According to HSE06, Hg4TeSeS2 [Cm] (remark: doubtful: the step to a band edge, which was taken from another method's bands, may not hold here) has a calculated E_gap of 0.00 eV.

According to r²SCAN, Sr2Ca2As2O [Cmm2] ((100) in-plane biaxial strain of +1%) has an a-axis length of 6.601 Å, a lattice parameter b of 16.07 Å, a c-axis lattice parameter of 6.748 Å, a ρ of 3.910 g cm⁻³, an average nearest-neighbor distance of 2.670 Å and a smallest first-neighbour distance of strontium of 2.427 Å.

Experiment gives InN (Fm-3m) a bulk modulus of 170 GPa (rocksalt). According to optB86b-vdW, rock-salt InN [Fm-3m] has a bulk modulus of 169 GPa.

At the HSE06@PBE level, B2Te5 [I4/m] shows a calculated smallest valence-to-conduction band gap at the same k-point of 1.593 eV.

According to GFN1-xTB (tight binding), Ga3PAs2 [Cc] ((010) in-plane biaxial strain of +1.5%) has a volume of 23.9 A^3/atom.

At the SevenNet-l3i5 (machine-learned potential) level, PbHgTe2 [P3m1] shows a Voigt–Reuss–Hill shear modulus of 3.38 GPa, a Young's modulus (Voigt–Reuss–Hill average) of 9.68 GPa, an elastic stiffness constant C11 of 33.40 GPa, an elastic stiffness constant C12 of 18.49 GPa, an elastic stiffness constant C13 of 19.03 GPa and an elastic stiffness constant C33 of 43.03 GPa.

At the PBEsol level, Zr6SiGeO16 [C2] shows a hole effective mass mh* harmonically averaged over directions of 2.056 m_0.

At the PBEsol level, C15 NaAu2 (at 2.5 gigapascals) shows a ν_VRH of 0.340, an isotropic aggregate VP of 3.545 km/s, an isotropic aggregate VS of 1.744 km/s and a θD^el of 216.5 K.